Computed values

formula & system & functional & EA [eV] \\
\hline
stannite Cu2BeSnS4 & (001)-oriented surface, terminated by half a layer of Cu, with 2 S beneath, from the bulk band edges & DFT-r2SCAN & 4.34 \\